{"compound": "Ni5Sc4Y", "space_group": "P4/mmm, tetragonal", "method": "r²SCAN", "number of 4d electrons per yttrium atom in filled states": 2.3, "occupied Y 4d band centre relative to EF [eV]": -2.20, "number of 3d electrons per scandium atom in filled states": 2.0, "occupied Sc 3d band centre relative to EF [eV]": -2.18, "number of 3d electrons per nickel atom in filled states": 8.9, "occupied Ni 3d band centre relative to EF [eV]": -2.04}
{"compound": "PuInF6", "space_group": "Fm-3m, cubic", "method": "r2SCAN+U", "on-site magnetic moment m_Pu [μ_B]": 4.39}
{"compound": "Mg3SeS2", "space_group": "Immm, orthorhombic", "method": "r²SCAN", "C11 [GPa]": 148, "C12 [GPa]": 41.4, "C13 [GPa]": 34.7, "C22 [GPa]": 140, "C23 [GPa]": 41.6, "C33 [GPa]": 147}
{"compound": "RuTa5", "space_group": "C2/m, monoclinic", "method": "r²SCAN", "R at λ = 450 nm [%]": 59, "R at λ = 550 nm [%]": 59, "R at λ = 633 nm [%]": 60, "R at λ = 650 nm [%]": 60}
{"compound": "ZnTlSb", "space_group": "Pnma", "method": "r2SCAN+rVV10 shifted to the HSE06 gap", "long-wavelength refractive index": 5.76, "optical dielectric constant": 33.2, "real part of the complex refractive index at 589 nm": 5.95, "double refraction at long wavelengths": 0.755, "optical anisotropy Δn (589 nm)": 0.789, "photon energy at which the direct absorption coefficient reaches 1 μm⁻¹ [eV]": 0.67}
{"compound": "Pb2Cs3I3Cl4", "space_group": "Immm, orthorhombic", "method": "r2SCAN+rVV10", "number of 5p electrons per cesium atom in filled states": 6.0, "centre of gravity of the occupied Cs 5p states with respect to the top of the valence band [eV]": -8.04, "number of 6s electrons per lead atom in filled states": 2.0, "centre of gravity of the occupied Pb 6s states with respect to the top of the valence band [eV]": -6.86, "number of 6p electrons per lead atom in filled states": 1.5, "number of 5p electrons per iodine atom in filled states": 5.5}
{"compound": "SrRhBN", "space_group": "P4/nmm", "method": "r²SCAN", "density of states at the Fermi level [per eV per atom]": 0.28}
{"compound": "VNa6O5Br", "space_group": "F-43m, cubic", "method": "r²SCAN", "V/N [Å^3/atom]": 16.8}
{"compound": "Pd5Te2", "space_group": "C2/c, monoclinic", "method": "r²SCAN", "average Pd Bader charge [e]": -0.12, "average Te Bader charge [e]": 0.31}
{"compound": "ErTbSe2Br2", "space_group": "Pmm2, orthorhombic", "method": "r2SCAN+rVV10", "V/N [Å^3/atom]": 30.2}
{"compound": "K2VI4Br2", "space_group": "C2/m", "method": "r2SCAN+U+rVV10", "CBM effective mass [mₑ]": 2.70}
{"compound": "RuFe3", "space_group": "Pmmn, orthorhombic", "method": "r²SCAN", "ρ × λ (worst axis) [×10⁻¹⁶ Ω m²]": 32.2}
{"compound": "GaRuPuH2", "space_group": "Cmcm, orthorhombic", "method": "r²SCAN", "minimum Ru–H interatomic distance [angstrom]": 1.74, "minimum Pu–H interatomic distance [angstrom]": 2.32, "minimum Ru–Ga interatomic distance [angstrom]": 2.59}
{"compound": "MnCdKCl5", "space_group": "C2/c, monoclinic", "method": "r2SCAN+U+rVV10", "heat of formation [eV per atom]": -1.66}
{"compound": "In6Ni6Ca", "space_group": "Immm, orthorhombic", "method": "r²SCAN", "electric field gradient Vzz at Ca [×10²¹ V/m²]": -0.65, "EFG asymmetry parameter η at the Ca site": 0.20, "abs(CQ) for Ca [MHz]": 0.645, "highest-frequency Ca NQR line [MHz]": 0.138}
{"compound": "La15Ge9O", "space_group": "P63mc, hexagonal", "method": "r²SCAN", "average La Bader charge [e]": 1.25, "average Ge Bader charge [e]": -1.89, "average O Bader charge [e]": -1.44}
{"compound": "RhNi2Ta2", "space_group": "P4/mbm, tetragonal", "method": "r²SCAN", "ρ × λ (worst axis) [×10⁻¹⁶ Ω m²]": 33.7}
{"compound": "PdZr2Hf2", "space_group": "C2/m, monoclinic", "method": "r²SCAN", "Im ε_inter at ħω = 3 eV": 14, "Im ε_inter at ħω = 5 eV": 9.8}
{"compound": "RuNiNaF6", "space_group": "C2/m, monoclinic", "method": "r2SCAN+U", "electron density-of-states effective mass [mₑ]": 20, "300 K effective density of conduction-band states NC [cm⁻³]": 2.2e+21, "energy separation to the next conduction band of the same spin [eV]": 0.00, "energy of the opposite-spin conduction band minimum above the CBM [eV]": 0.87, "hole eff. mass [mₑ]": 5.2, "mdh* [mₑ]": 7.5}
{"compound": "Sc2Ag3In3", "space_group": "Pmmm", "method": "r²SCAN", "absorption cross section per unit volume of a small sphere in water from 400 to 700 nm [μm²/μm³]": 22, "absorption cross section per unit volume of a small sphere in water from 700 to 1350 nm [μm²/μm³]": 5.7}
{"compound": "RbLiPa2Te5", "space_group": "I4/mcm", "method": "r2SCAN+rVV10", "calculated band gap Eg of the nonmetallic spin channel [eV]": 0.70}
{"compound": "Sr3Au2Zn2Sb4", "space_group": "P-3m1", "method": "HSE06", "calculated SOC-corrected band gap [eV]": 0.00}
{"compound": "CsRhS2O8", "space_group": "P-3, trigonal", "method": "r²SCAN", "valence-band hole effective mass within the ab plane [mₑ]": 18}
{"compound": "AlSr3Na3As4", "space_group": "P63mc, hexagonal", "method": "r2SCAN+rVV10", "minimum Al–As interatomic distance [angstrom]": 2.49, "minimum Na–As interatomic distance [angstrom]": 2.92, "minimum Sr–As interatomic distance [angstrom]": 3.18}
{"compound": "Ti4C3Sb", "space_group": "P63/mmc", "method": "r²SCAN", "number of 3d electrons per titanium atom in filled states": 2.8, "occupied Ti 3d band centre relative to EF [eV]": -3.16, "number of 2p electrons per carbon atom in filled states": 3.4, "occupied C 2p band centre relative to EF [eV]": -3.57, "number of 5s electrons per antimony atom in filled states": 1.6, "occupied Sb 5s band centre relative to EF [eV]": -10.45}
{"compound": "C15H13ClN2O", "space_group": "P21, monoclinic", "method": "r2SCAN+rVV10", "me* at 15° from the ab-plane normal [mₑ]": 6.8, "b-axis electron effective mass [mₑ]": 8.8, "electron effective mass me* at 15° from a [mₑ]": 35}
{"compound": "MnKBr5", "space_group": "P-1, triclinic", "method": "HSE06", "maximum magnitude of the atomic-sphere moment μ(Mn) [μ_B]": 3.97}
{"compound": "Hg3(SO4)2(OH)2·H2O", "space_group": "C2/c, monoclinic", "method": "r2SCAN+rVV10", "electric field gradient Vzz at S [×10²¹ V/m²]": 3.41, "EFG asymmetry parameter η at the S site": 0.13, "abs(CQ) for S [MHz]": 5.72, "highest-frequency S NQR line [MHz]": 2.87}
{"compound": "Zr5TaSi4", "space_group": "P4/m", "method": "r²SCAN", "number of 4d electrons per zirconium atom in filled states": 3.2, "occupied Zr 4d band centre relative to EF [eV]": -1.88, "number of 5d electrons per tantalum atom in filled states": 4.0, "occupied Ta 5d band centre relative to EF [eV]": -1.62, "number of 3p electrons per silicon atom in filled states": 3.0, "occupied Si 3p band centre relative to EF [eV]": -3.07}
{"compound": "Li3NiAsO7C", "space_group": "P21/m, monoclinic", "method": "r2SCAN+U shifted to the HSE06 gap", "index of refraction for b-polarized light (589 nm)": 1.65, "refractive index n at 15° from [100] (λ = 589 nm)": 1.72, "index of refraction at 589 nm for light polarized 10° from the c-axis": 1.76}
{"compound": "Bi2PtS", "space_group": "R-3m, rhombohedral", "method": "r²SCAN", "Im ε_inter at ħω = 3 eV": 17, "Im ε_inter at ħω = 5 eV": 4.0}
{"compound": "PdRh2Zr", "space_group": "P4/mmm, tetragonal", "method": "r²SCAN", "real part of the dielectric constant at a wavelength of 633 nm": 10, "imaginary part of the dielectric constant at a wavelength of 633 nm": 17}